Compound  Space group  Method  Remark  Formation energy per atom [eV per atom]
ScTaPd2Ga2  Pmc2_1  DFT-r2SCAN  -  -0.60
ordered Ta0.375Nb0.625N  P3m1  DFT-PBE  doubtful: it includes the strain energy of another functional's geometry  -1.16